Calculated properties

According to r²SCAN, trigonal molybdenum carbide (Mo2C) (P-31m) has a mean ε2 of the transitions between bands from 800 to 2500 nm of 48.2, a mean absorption of a small sphere in water from 700 to 1350 nm of 4.7 μm² per μm³ and a mean absorption of a small sphere in water from 400 to 700 nm of 10.9 μm² per μm³.

According to r²SCAN, orthorhombic scandium germanide (ScGe2) (Cmmm) has a mean ε2 of the transitions between bands from 800 to 2500 nm of 44.0, a mean absorption of a small sphere in water from 700 to 1350 nm of 4.3 μm² per μm³ and a mean absorption of a small sphere in water from 400 to 700 nm of 12.8 μm² per μm³.

At the r²SCAN level, orthorhombic titanium silicide (Ti2Si3) (Fmmm) shows a mean ε2 of the transitions between bands from 800 to 2500 nm of 39.4, a mean absorption of a small sphere in water from 700 to 1350 nm of 4.7 μm² per μm³ and a mean absorption of a small sphere in water from 400 to 700 nm of 11.8 μm² per μm³.

At the r²SCAN level, Hf2NiGe (P21/m) shows a mean ε2 of the transitions between bands from 800 to 2500 nm of 34.3, a mean absorption of a small sphere in water from 700 to 1350 nm of 6.9 μm² per μm³ and a mean absorption of a small sphere in water from 400 to 700 nm of 18.1 μm² per μm³.

At the r²SCAN level, tetragonal titanium molybdenum selenide (Ti4MoSe4) (I4/m) shows a mean ε2 of the transitions between bands from 800 to 2500 nm of 32.5, a mean absorption of a small sphere in water from 700 to 1350 nm of 5.6 μm² per μm³ and a mean absorption of a small sphere in water from 400 to 700 nm of 18.3 μm² per μm³.

At the r²SCAN level, MnP-type GePt shows a mean ε2 of the transitions between bands from 800 to 2500 nm of 26.2, a mean absorption of a small sphere in water from 700 to 1350 nm of 5.9 μm² per μm³ and a mean absorption of a small sphere in water from 400 to 700 nm of 11.4 μm² per μm³.

According to r²SCAN, TaCo3Ga2 (P-3m1) has a mean ε2 of the transitions between bands from 800 to 2500 nm of 21.5, a mean absorption of a small sphere in water from 700 to 1350 nm of 3.19 μm² per μm³ and a mean absorption of a small sphere in water from 400 to 700 nm of 8.2 μm² per μm³.

According to r²SCAN, orthorhombic yttrium platinum germanide (Y2PtGe) (Amm2) has a mean ε2 of the transitions between bands from 800 to 2500 nm of 22.7, a mean absorption of a small sphere in water from 700 to 1350 nm of 5.7 μm² per μm³ and a mean absorption of a small sphere in water from 400 to 700 nm of 17.9 μm² per μm³.

At the r²SCAN level, tetragonal palladium selenide (Pd4Se) (P-421c) shows a mean ε2 of the transitions between bands from 800 to 2500 nm of 42.7, a mean absorption of a small sphere in water from 700 to 1350 nm of 5.5 μm² per μm³ and a mean absorption of a small sphere in water from 400 to 700 nm of 17.1 μm² per μm³.

According to r²SCAN, orthorhombic tantalum niobium boride (Ta4NbB6) (Cmmm) has a mean ε2 of the transitions between bands from 800 to 2500 nm of 38.5, a mean absorption of a small sphere in water from 700 to 1350 nm of 5.1 μm² per μm³ and a mean absorption of a small sphere in water from 400 to 700 nm of 14.7 μm² per μm³.

According to r²SCAN, HfTiN2 (R-3m) has a mean ε2 of the transitions between bands from 800 to 2500 nm of 22.2, a mean absorption of a small sphere in water from 700 to 1350 nm of 1.76 μm² per μm³ and a mean absorption of a small sphere in water from 400 to 700 nm of 51.6 μm² per μm³.

At the r²SCAN level, HfTa3Ga2 (Fmm2) shows a mean ε2 of the transitions between bands from 800 to 2500 nm of 28.6, a mean absorption of a small sphere in water from 700 to 1350 nm of 4.6 μm² per μm³ and a mean absorption of a small sphere in water from 400 to 700 nm of 12.7 μm² per μm³.

At the r²SCAN level, trigonal scandium aluminum nitride (Sc9Al3N2) (P-3m1) shows a mean ε2 of the transitions between bands from 800 to 2500 nm of 17.6, a mean absorption of a small sphere in water from 700 to 1350 nm of 4.4 μm² per μm³ and a mean absorption of a small sphere in water from 400 to 700 nm of 18.3 μm² per μm³.

According to r²SCAN, PdTe4 (Pmna) has a mean ε2 of the transitions between bands from 800 to 2500 nm of 43.7, a mean absorption of a small sphere in water from 700 to 1350 nm of 3.7 μm² per μm³ and a mean absorption of a small sphere in water from 400 to 700 nm of 14.7 μm² per μm³.

According to r2SCAN+rVV10, NiAs-type ScTe has a mean ε2 of the transitions between bands from 800 to 2500 nm of 19.2, a mean absorption of a small sphere in water from 700 to 1350 nm of 12.4 μm² per μm³ and a mean absorption of a small sphere in water from 400 to 700 nm of 17.5 μm² per μm³.

At the r²SCAN level, orthorhombic intermetallic Sc12Co5Al (Immm) shows a mean ε2 of the transitions between bands from 800 to 2500 nm of 38.3, a mean absorption of a small sphere in water from 700 to 1350 nm of 4.7 μm² per μm³ and a mean absorption of a small sphere in water from 400 to 700 nm of 15.2 μm² per μm³.

According to r2SCAN+rVV10, rhombohedral indium telluride (In3Te) (R-3m) has a mean ε2 of the transitions between bands from 800 to 2500 nm of 39.1, a mean absorption of a small sphere in water from 700 to 1350 nm of 3.6 μm² per μm³ and a mean absorption of a small sphere in water from 400 to 700 nm of 11.2 μm² per μm³.

According to r²SCAN, trigonal iron cobalt germanide (Fe3Co4Ge2) (P-3m1) has a mean ε2 of the transitions between bands from 800 to 2500 nm of 19.6, a mean absorption of a small sphere in water from 700 to 1350 nm of 6.99 μm² per μm³ and a mean absorption of a small sphere in water from 400 to 700 nm of 14.5 μm² per μm³.

According to r²SCAN, orthorhombic intermetallic ScAuAl2 (Cmcm) has a mean ε2 of the transitions between bands from 800 to 2500 nm of 27.0, a mean absorption of a small sphere in water from 700 to 1350 nm of 4.0 μm² per μm³ and a mean absorption of a small sphere in water from 400 to 700 nm of 13.4 μm² per μm³.

At the r²SCAN level, trigonal CHf6N2 (P-31m) shows a mean ε2 of the transitions between bands from 800 to 2500 nm of 18.8, a mean absorption of a small sphere in water from 700 to 1350 nm of 9.7 μm² per μm³ and a mean absorption of a small sphere in water from 400 to 700 nm of 16.0 μm² per μm³.

According to r²SCAN, rhombohedral intermetallic Sc4Zn3Ga (R-3m) has a mean ε2 of the transitions between bands from 800 to 2500 nm of 12.7, a mean absorption of a small sphere in water from 700 to 1350 nm of 4.5 μm² per μm³ and a mean absorption of a small sphere in water from 400 to 700 nm of 15.3 μm² per μm³.

At the r²SCAN level, cubic intermetallic Fe5Co3 (Im-3m) shows a mean ε2 of the transitions between bands from 800 to 2500 nm of 28.6, a mean absorption of a small sphere in water from 700 to 1350 nm of 5.5 μm² per μm³ and a mean absorption of a small sphere in water from 400 to 700 nm of 13.3 μm² per μm³.

According to r²SCAN, tetragonal terbium palladium silicide (TbPd2Si2) (I4/mmm) has a mean ε2 of the transitions between bands from 800 to 2500 nm of 27.1, a mean absorption of a small sphere in water from 700 to 1350 nm of 5.9 μm² per μm³ and a mean absorption of a small sphere in water from 400 to 700 nm of 26.8 μm² per μm³.

At the r²SCAN level, HfTa3N4 (Pm-3m) shows a mean ε2 of the transitions between bands from 800 to 2500 nm of 17.7, a mean absorption of a small sphere in water from 700 to 1350 nm of 0.46 μm² per μm³ and a mean absorption of a small sphere in water from 400 to 700 nm of 13.5 μm² per μm³.

According to r²SCAN, NbN (Fm-3m) has a mean ε2 of the transitions between bands from 800 to 2500 nm of 18.0, a mean absorption of a small sphere in water from 700 to 1350 nm of 0.7 μm² per μm³ and a mean absorption of a small sphere in water from 400 to 700 nm of 15.4 μm² per μm³.

According to r2SCAN+rVV10, Ag3BiTe4 (C2/m) has a mean ε2 of the transitions between bands from 800 to 2500 nm of 28.0, a mean absorption of a small sphere in water from 700 to 1350 nm of 5.5 μm² per μm³ and a mean absorption of a small sphere in water from 400 to 700 nm of 14.0 μm² per μm³.

According to r²SCAN, tetragonal intermetallic MnCo5Al4 (P4/mmm) has a mean ε2 of the transitions between bands from 800 to 2500 nm of 30.1, a mean absorption of a small sphere in water from 700 to 1350 nm of 6.0 μm² per μm³ and a mean absorption of a small sphere in water from 400 to 700 nm of 15.3 μm² per μm³.

At the r²SCAN level, Mn3Co4Si (R-3m) shows a mean ε2 of the transitions between bands from 800 to 2500 nm of 28.5, a mean absorption of a small sphere in water from 700 to 1350 nm of 7.86 μm² per μm³ and a mean absorption of a small sphere in water from 400 to 700 nm of 7.4 μm² per μm³.

According to r²SCAN, orthorhombic intermetallic Mn2CoGa (Imm2) has a mean ε2 of the transitions between bands from 800 to 2500 nm of 28.5, a mean absorption of a small sphere in water from 700 to 1350 nm of 3.8 μm² per μm³ and a mean absorption of a small sphere in water from 400 to 700 nm of 11.4 μm² per μm³.

At the r²SCAN level, Ho3Pt4Al7 (C2/m) shows a mean ε2 of the transitions between bands from 800 to 2500 nm of 45.9, a mean absorption of a small sphere in water from 700 to 1350 nm of 4.5 μm² per μm³ and a mean absorption of a small sphere in water from 400 to 700 nm of 19.8 μm² per μm³.

At the r²SCAN level, monoclinic intermetallic SrMgPd (P21/c) shows a mean ε2 of the transitions between bands from 800 to 2500 nm of 35.9, a mean absorption of a small sphere in water from 700 to 1350 nm of 5.5 μm² per μm³ and a mean absorption of a small sphere in water from 400 to 700 nm of 34.8 μm² per μm³.

At the r²SCAN level, tetragonal nickel zinc antimonide (Ni5Zn2Sb) (I4/mmm) shows a mean ε2 of the transitions between bands from 800 to 2500 nm of 39.5, a mean absorption of a small sphere in water from 700 to 1350 nm of 4.4 μm² per μm³ and a mean absorption of a small sphere in water from 400 to 700 nm of 22.5 μm² per μm³.